Simulation summary

1. delta-Pd2Al3, Ag replacing Pd, substitution level 1/18: r2SCAN meta-GGA ΔE_sub 1.88 eV
2. (110)-oriented Co2 Y3 Zn1 surface [No. 123], 7.1 Å thick film: r2SCAN meta-GGA theoretical VBM–CBM gap 0.00 eV
3. (110)-oriented Al2 Cr1 Mn1 surface [No. 99], 4.1 Å thick film: HSEsol (remark: doubtful) vacuum work function 4.15 eV
4. (010)-oriented Co2 Hf2 Zn1 surface [No. 71], 10.3 Å thick film: r2SCAN meta-GGA vacuum work function 4.11 eV
5. Al1 As4 In3 [No. 6], Ge replacing Al (site 1 of 2), substitution level 1/4: r2SCAN+D3(BJ)-ATM (remark: doubtful) ΔE_sub 1.58 eV
6. (001)-oriented Al2 Ti1 surface [No. 141], 6.0 Å thick film: r2SCAN+rVV10 theoretical VBM–CBM gap 0.00 eV
7. α-Mg3N2, Sr replacing Mg, substitution level 1/24: BEEF-vdW (remark: doubtful: it includes the strain energy of another functional's geometry) ΔE_sub 1.66 eV
8. Se3 Ta2 Te1 [No. 187], As replacing Se (site 3 of 3), substitution level 1/18: DFT-LDA (remark: doubtful: it includes the strain energy of another functional's geometry) ΔE_sub 1.65 eV
9. Pt1 Te1 [No. 166], Cr replacing Pt, substitution level 1/14: OFR2 density of states N(E) averaged over approximately EF ± 0.4 eV 0.498 states/eV per atom, DOS spin polarization near EF 1.25 %, total spin moment per cell 2.743 μ_B, highest spin moment of any atom 2.958 μ_B
10. Br1 Cu1 O2 Sr2 [No. 166], Te replacing Br, substitution level 1/4: r2SCAN+D3(BJ)-ATM ΔE_sub 3.21 eV
11. (100)-oriented Ag1 I4 Li2 Na1 surface [No. 121], 16.5 Å thick film: DFT (PBEsol) mean distance to the closest neighbouring atom 2.761 angstrom, vertical distance between the film's topmost and bottommost nuclei 16.49 angstrom, closest atom–atom distance 2.591 angstrom
12. (100)-oriented Ni2 P1 Si1 Y1 surface [No. 107], 3.9 Å thick film: DFT (PBEsol) density of states N(E) averaged over approximately EF ± 0.2 eV 0.504 states/eV per atom